Simulation summary

[PBEsol] SrZn2AlGe in Fmm2 (remark: doubtful: it relaxed to a cell whose proportions differ from the given one's by over 8%): volume = 20 Å³/atom
[LDA] Cd6PtAg in Amm2: formation energy = -0.1 eV/atom
[PET-OMat-S (machine-learned potential)] Co2In3 in P-3m1: formation energy = 0.1 eV/atom
[r²SCAN+rVV10] Co4Ga3Ge in P4/mmm, [110] axis strained uniaxially by +1%: density of states within about 0.2 eV of the Fermi level = 0.385 states/eV per atom, spin polarisation near the Fermi level = 28.69 %, largest spin moment on one atom = 0.772 μB, energy relative to the unstrained cell = 0.778 meV/atom, uniaxial stress, positive in tension = 2.105 GPa
[r²SCAN+D3(BJ)] Sr4TeSe3 in R-3m: volume = 32 Å³/atom
[MGGAC] CoPdGe4 in R-3m: calculated band gap = 0.0 eV
[r²SCAN] LiFeO3 in R-3 (remark: doubtful): hole mass (harmonic mean over directions) = 4.087 m_e
[PBEsol] AgRuAu2 in I-4m2: density of states within about 0.2 eV of the Fermi level = 1.048 states/eV per atom, mean Fermi velocity = 2.448 10⁵ m/s, spin polarisation near the Fermi level = -48.20 %, shear modulus (Hill average) = 49.23 GPa, Young's modulus (Hill average) = 135.1 GPa, elastic constant C11 = 212.3 GPa